Simulation summary

Crystal & Space group & Functional & Result \\
\hline
V2Fe & P-3m1 & r2SCAN meta-GGA & energy of formation -0.1 eV/atom \\
Ag2CsK3Sb2 & Pm & r²SCAN+rVV10 & volume 35 Å³/atom \\
C15H13Cl3EuN3O & P-1 & r²SCAN+rVV10 & electrons per atom (filled shells, Eu 4f) 6.2; band centre from the valence band top (filled shells, Eu 4f) -1.27 eV; electrons per atom (filled shells, C 2p) 2.8; band centre from the valence band top (filled shells, C 2p) -4.90 eV; electrons per atom (filled shells, O 2p) 5.0; band centre from the valence band top (filled shells, O 2p) -4.44 eV \\
BaBi2Pd2 & P21/m & r²SCAN+rVV10 & interband ε2 (3 eV) 9.4; interband ε2 (5 eV) 7.0 \\